Task: estimate the band alignment (HSE06, as a correction to r2SCAN) result for the (211) face of Sc2HfO5 (No. 2) (against: GaAs) (remark: about 0.3 eV more on a face of like energy).
Answer: ΔE_c relative to GaAs (HSE06) 2.19 eV

Task: estimate the band alignment (HSE06, as a correction to r2SCAN) result for the (010) surface of Y2MgGeO6 (P21/c) (against: GaAs).
Answer: ΔE_c relative to GaAs (HSE06) 2.93 eV, HSE06 valence band offset (hole barrier) from GaAs 2.48 eV and limiting band-offset barrier for carriers from GaAs at the most stable face (HSE06) 2.48 eV

Q: What does band alignment (HSE06, as a correction to r2SCAN) give for the (11-20) face of Mg2ScTaO6 (No. 146) (against: GaAs)?
A: The ΔE_c relative to GaAs (HSE06) is 1.89 eV, the HSE06 valence band offset (hole barrier) from GaAs is 2.85 eV and the limiting band-offset barrier for carriers from GaAs at the most stable face (HSE06) is 1.89 eV.

Task: estimate the band alignment (HSE06, as a correction to r2SCAN) result for the (100) face of GeSi2O6 (No. 62) (against: GaAs).
Answer: ΔE_c relative to GaAs (HSE06) 0.29 eV, HSE06 valence band offset (hole barrier) from GaAs 4.31 eV and HSE06 limiting barrier height for carriers from GaAs 0.29 eV